crystal  theory  energy relative to the initial configuration [eV]
Si: the Si(001) surface with 1 As, 1 P and 3 H added, structure 93a416  r2SCAN  -4.51